BeGeAs2 [I-42d]
functional: DD-RSH-CAM with spin-orbit coupling
calculated electronic band gap: 1.17 eV